Simulation summary

1. InAlS3 (space group R3c): PET-OMat-S (machine-learned potential) K0 80 GPa